Calculations on MnZn in #221 (on the lattice of AgZn) with WC yield a D(E) averaged from about 0.2 eV below to about 0.2 eV above E<sub>F</sub> of 0.818 states/eV per atom, an avg. Fermi velocity v<sub>F</sub> of 3.579 10⁵ m/s, a spin polarisation in the vicinity of the Fermi level of -48.44 % and a highest spin magnetic moment among all atomic sites of 3.456 μB. Experiment gives unstrained Mn0.50Zn0.50 (alloy, β1, CsCl type, Pm-3m) an ordered moment of 3.4 μB (for Mn, canted, total Mn moment, neutron diffraction).
With GFN1-xTB (tight binding), we obtain for Bi<sub>8</sub>SSe<sub>3</sub> in #156 (+2.4% uniaxial strain along [0001]) (remark: doubtful: it relaxed to a cell whose proportions differ from the given one's by over 8%) an average volume per atom of 28.0 Å3/atom.
With SevenNet-l3i5 (machine-learned potential), we obtain for LuY in #221 an E<sub>f</sub> of 0.07 eV per atom.
Calculations on CNNb<sub>2</sub> in #6 (-3% biaxial strain in the (100) plane, other dimensions held) with DFT (r2SCAN) yield an average nearest-neighbor distance of 2.147 Å and a longest Nb–X distance (X = first-shell neighbor) of 2.260 Å.
With DFT (PBEsol), we obtain for CGe<sub>3</sub>Si<sub>3</sub> in #8 (-1% uniaxial strain along [001]) an average volume per atom of 17.9 Å3/atom.
With DFT (PBEsol), we obtain for Al<sub>2</sub>ClP in #166 (on the lattice of In2PCl) an average nearest-neighbor distance of 2.781 Å and a mean Al-site bond distance (CN = 6) of 2.909 Å.
Calculations on C<sub>2</sub>SiTi in #156 (P3m1 order with 12% unlike pairs) with DFT (PBE) yield an average volume per atom of 11.8 Å3/atom.
With DFT (PBE), we obtain for In<sub>6</sub>NP<sub>3</sub>Sb<sub>2</sub> in #156 (-1.6% uniaxial strain along [1-100]) (remark: doubtful: the k-mesh, or the interpolation on it, may be too coarse) a D(E) averaged from about 0.4 eV below to about 0.4 eV above E<sub>F</sub> of 0.099 states/eV per atom.
With DFT (r2SCAN), we obtain for MnMoN in #13 a D(E) averaged from about 0.4 eV below to about 0.4 eV above E<sub>F</sub> of 0.598 states/eV per atom, a spin polarisation in the vicinity of the Fermi level of 3.46 % and a highest spin magnetic moment among all atomic sites of 3.000 μB.
Calculations on HfNb3O8 in C222 with PET-OMat-S (machine-learned potential) (remark: without LO-TO splitting) yield a highest optical phonon frequency at Γ of 748 cm^-1.
Calculations on Ca2MnNiO6 in P4/mmm with RPBE yield a magnetic moment of 0.26 μB per atom.
Calculations on Al<sub>3</sub>GaO<sub>6</sub> in #148 (R-3 order with 50% unlike pairs) with MACE-MPA-0 (machine-learned potential) yield an average volume per atom of 9.0 Å3/atom.